First-principles data

Crystal & Symmetry & Case & Method & Remark & Work function [eV] & observed \\
\hline
CuMgSe2 & Pmn21 & (100) surface, 8.0 Å thick layer & LDA & - & 6.0 & - \\
WGeSi & I4mm & (110) surface, 11.6 Å thick layer & revPBE & - & 4.4 & - \\
Ge5SiAsP5 & - & point defect S_P (site 2 of 5) in a sheet, 20% S substitution & PBE & doubtful & 4.6 & - \\
AlAu & Pnma & (001) surface, 9.4 Å thick layer & WC & - & 4.2 & - \\
NiPtGeSi & Pmn21 & (010) surface, 10.8 Å thick layer & r2SCAN & - & 4.8 & - \\
MoTi & Cmmm & (010) surface, 11.6 Å thick layer & WC & - & 4.7 & - \\
Ni3Pd2PtSi3 & Amm2 & (010) surface, 10.6 Å thick layer & PBE & - & 4.7 & - \\
VTiSi2 & Immm & (100) surface, 3.4 Å thick layer & RPBE & - & 3.5 & - \\
orthorhombic PdSi & - & (001) surface, 15.2 Å thick layer & PBEsol & - & 4.7 & - \\
α-HgNa & - & (001) surface, 8.0 Å thick layer & r2SCAN & - & 2.9 & - \\
Ti4S4Te3Se & - & sheet & LDA & doubtful & 5.3 & - \\
Al2NiTa & I-4m2 & (100) surface, 5.6 Å thick layer & PBE & - & 4.5 & - \\
TaSeTe & R3m & two-dimensional crystal, 3L & PBEsol & doubtful & 5.3 & - \\
Pt2GeSi & Pmc21 & (010) surface, 12.0 Å thick layer & PBE & - & 4.5 & - \\
trigonal Te & P3121 & (10-11) surface, 12.6 Å film & PBE & doubtful: the cells may differ in a second way, such as a distortion that only some of them made, so their differences needn't come from the stated change & 4.6 & Te (hexagonal, P3121): work function 4.95 eV \\
AgCaP & P-62m & (10-10) surface, 12.0 Å thick layer & PBE+D3(BJ) & doubtful & 2.4 & - \\